Q: What does LDA give for InIr2Zr [I4/mmm, no. 139]?
A: The ΔH_f is -0.66 eV atom⁻¹.

Q: What does r2SCAN give for YTlTe2 [R3m, no. 160]?
A: The ΔH_f is -1.25 eV atom⁻¹.

Task: estimate the PBEsol result for NaCs2AsBr5Cl [I4mm, no. 107].
Answer: ΔH_f -1.41 eV atom⁻¹

Q: What does PET-OMat-S (machine-learned potential) give for PbLi2GeSe4 [I-42m, no. 121]?
A: The ΔH_f is -0.74 eV atom⁻¹.

Q: What does LDA give for AgPdTi2 [Fm-3m, no. 225] (remark: doubtful)?
A: The ΔH_f is -0.17 eV atom⁻¹.

Q: What does SevenNet-0 (machine-learned potential) give for Al4PAsSb2 [Amm2, no. 38]?
A: The ΔH_f is -0.34 eV atom⁻¹.

Task: estimate the r2SCAN+D3(BJ)-ATM result for Ag3TaSSe3 [R3m].
Answer: ΔH_f -0.49 eV atom⁻¹

Task: estimate the PET-OMAD-S (machine-learned potential) result for InAg2Ta [P4mm, no. 99].
Answer: ΔH_f 0.13 eV atom⁻¹

Task: estimate the PET-OMat-S+D3(BJ) (machine-learned potential) result for Al4NP3 [Amm2].
Answer: ΔH_f -0.61 eV atom⁻¹

Q: What does AM05 give for Zn2Cu4Ge2Se5S3 [P1, no. 1] (remark: doubtful: it includes the strain energy of another functional's geometry)?
A: The ΔH_f is -0.36 eV atom⁻¹.

Task: estimate the SevenNet-0 (machine-learned potential) result for BaSbAs [P21/m].
Answer: ΔH_f -0.81 eV atom⁻¹

Q: What does PBEsol give for W2BaS6 [C2/m, no. 12]?
A: The ΔH_f is -0.88 eV atom⁻¹.

Task: estimate the r2SCAN result for Lu2Te3 [P21/m, no. 11].
Answer: ΔH_f -1.54 eV atom⁻¹

Q: What does PBEsol give for Zn5SSe4 [R3m, no. 160]?
A: The ΔH_f is -0.69 eV atom⁻¹.

Task: estimate the PBEsol result for Ga4Te3SSe2 [Cm].
Answer: ΔH_f -0.39 eV atom⁻¹

Q: What does PET-MAD-S 1.6 (machine-learned potential) give for Ag3C3N3TeS2 [Cm, no. 8]?
A: The ΔH_f is 0.24 eV atom⁻¹.

Q: What does PET-MAD-S 1.6 (machine-learned potential) give for HgMg3S4 [P-43m, no. 215]?
A: The ΔH_f is -1.31 eV atom⁻¹.

Q: What does r2SCAN give for Mg2Sc2Au2AgZn [P-4m2]?
A: The ΔH_f is -0.56 eV atom⁻¹.

Task: estimate the MACE-MPA-0 (machine-learned potential) result for MoPt2Al [P4/mmm].
Answer: ΔH_f -0.60 eV atom⁻¹

Q: What does rVV10 give for HgCu2O4 [I41/amd, no. 141] (remark: doubtful: it includes the strain energy of another functional's geometry)?
A: The ΔH_f is -0.52 eV atom⁻¹.

Task: estimate the r2SCAN result for Sb3S2 [I4/mmm, no. 139] (remark: doubtful: it includes the strain energy of another functional's geometry).
Answer: ΔH_f 0.20 eV atom⁻¹

Q: What does PET-MAD-S 1.6 (machine-learned potential) give for SnSi6C [Pm, no. 6]?
A: The ΔH_f is 0.27 eV atom⁻¹.

Q: What does rev-vdW-DF2 give for AlIn2Ca3 [Cmmm, no. 65]?
A: The ΔH_f is -0.42 eV atom⁻¹.

Q: What does r2SCAN give for Mg2Zn3CdSe4Te2 [Cm]?
A: The ΔH_f is -0.86 eV atom⁻¹.